Compound, Symmetry, Case, Method, Remark, Substitution energy [eV]
Nb2ZrHfN4, #156, "Bi replacing Nb (site 1 of 2), 1 out of 8", DFT-HSE06, -, 6.87
ScY3O6, #148, "In replacing Y, 1 out of 12", DFT-PBEsol, -, 5.41
Ag4SiO4, #86, "In replacing Si, 1 out of 4", DFT-r2SCAN, -, 5.83
Nb2HfC2, #12, "Zr replacing Hf, 1 out of 7", DFT-HSE06, -, -0.05
W2NbC3, #187, "B replacing C (next to 6 W), 1 out of 12", DFT-HSE06, -, 1.02
Bi3AsS3, #11, "Ge replacing As, 1 out of 4", DFT-r2SCAN, -, 1.36
AlNbZrC, #186, "Ga replacing Al, 1 out of 8", DFT-HSE06, doubtful: it includes the strain energy of another functional's geometry, -0.14
Sn3VS4Te4, #156, "Sb replacing S (site 4 of 4), 1 out of 12", rVV10, "doubtful: the cells may differ in a second way, such as a distortion that only some of them made, so their differences needn't come from the stated change", 1.00